Simulation summary

Within DFT (PBEsol), tetragonal GeBiInTe₄ (I-4m2) (under 2 GPa) (remark: doubtful) is found to have a density of states N(E) averaged over approximately E_F ± 0.2 eV of 0.291 states/eV per atom. trigonal tantalum titanium chromium carbide (TaTiCrC) (P-3m1) (constrained to the TaVCrC lattice) was studied in DFT (r2SCAN), where its density of states N(E) averaged over approximately E_F ± 0.2 eV equals 0.753 states/eV per atom.